Calculated properties

## the aqueous cleavage of the Si-N bond of Si(OH)-NH at a corner of the cage Si4(NH)6, whose other corners bear H (a cluster model of silicon nitride) by water (helped by H3PO4), 3 further explicit waters, etchant at 1 mol/L, associative path
ωB97M-V/SMD//B3LYP-D4 results
remark: this method missed its lab check; the vibrations don't confirm a saddle
electronic energy of the fifth saddle point (breaking of the silicon–oxygen bond) measured from the separated-reactant limit: -79.1 kJ/mol

## amorphous InGaZnO₄ quenched at 270 K/ps, In atom (neighbours O at 2.11, 2.19, 2.21, 2.23 and 2.41 Å; H at 1.76 Å; nearest metal Ga at 3.01 Å; 1.76 Å from the defect) at interstitial H (charge -1; as H on metal; nearest metals In at 1.8 Å, In at 2.8 Å, Zn at 3.1 Å, Ga at 3.1 Å and Zn at 3.3 Å)
r2SCAN meta-GGA results
remark: not checked against measurements; a learned potential made the glass; usually not the lowest form at this charge; without the cell's charged background, about 0.2 eV higher per unit of positive charge; with the core hole its sign may differ
initial-state indium 1s core-electron binding energy minus its mean value in the film without defects: -0.59 eV
initial-state ΔBE(In 1s) vs. the same atom without the defect: -0.48 eV

## the gas-phase reaction SiCl3(CH2CH2CH3) + SiH3OSiOSiH3 → SiCl(OSiH3)2(SiCl2(CH2CH2CH3)), second reactant: a molecular model of a twofold Si, which is a silylene; surface modeled: silica
ωB97X-D3(BJ) results
silicon–chlorine distance across the broken bond in the product: 3.51 angstrom
Mayer bond order of the broken Si-Cl bond in the product: 0.03

## bare AlAs(110) surface, reaction Si (adatom) + Al (top layer) → Si (top layer) + Al (adatom) (an adatom's exchange into the top layer), 1.36 nm² surface cell
transition-state theory on RPBE//r2SCAN+rVV10 results
remark: not checked against measurements; a structure isn't fully relaxed
log10 of the rate coefficient for crossing the barrier, in s⁻¹, at 400 °C: 4.9
log10 of the rate coefficient for crossing the barrier, in s⁻¹, at 550 °C: 6.4
log10 of the rate coefficient for crossing the barrier, in s⁻¹, at 700 °C: 7.4

## tetragonal ZrO₂:Si (P42/nmc, Si at 6.25% of cations), coherent with the (111) plane of the polar phase at +2% biaxial strain, in its own most stable orientation, one SQS supercell (Zr₃₀Si₂O₆₄)
r2SCAN meta-GGA results
remark: the same calculation in r2SCAN+rVV10 missed its lab check; the tetragonal cell is distorted, and is tetragonal only on average
mean static dielectric constant at fixed strain: 30.0
static permittivity normal to the film at fixed strain, with its fourfold axis at about 55° to the film's normal: 25.7
smallest principal static relative permittivity, strain-clamped: 21.7
middle eigenvalue of the static dielectric tensor at fixed strain: 29.1
largest principal static dielectric constant at fixed strain: 39.2

## gas-phase reaction AsH2(SiMe3) → AsH2 + SiMe3
a collision-limit estimate on ωB97M-V//PBE0-D3(BJ) results
remark: not checked against measurements
log10 of the upper-bound first-order rate constant (s⁻¹) in the high-pressure limit at 200 °C: -13.9
log10 of the upper-bound first-order rate constant (s⁻¹) in the high-pressure limit at 300 °C: -8.4
log10 of the upper-bound first-order rate constant (s⁻¹) in the high-pressure limit at 400 °C: -4.5

## clean Ru(0001), reaction iPrOH → C3H7O* + H* (by C-H scission; iPrOH = isopropanol), A = 1.01 nm², P = 10 Pa
transition-state theory on rev-vdW-DF2//r2SCAN+rVV10 results
remark: this method missed its lab check on sticking probabilities
Arrhenius activation energy E_a with the adsorbed state as initial state, T = 250 °C: 0.49 eV
log10 of the rate constant from the adsorbed state in s⁻¹ at 250 °C: 7.4
log10 of the back-reaction rate constant in s⁻¹ at 250 °C: 5.2
log10 of the reaction probability per surface collision at 250 °C: -1.4

## the gas-phase dissociative electron attachment e⁻ + GaH2(NH3) → GaH2⁻ + NH3
CCSD(T)//ωB97X-D3(BJ) results
remark: not checked against measurements
thermochemical reaction threshold ΔE(0 K): -0.49 eV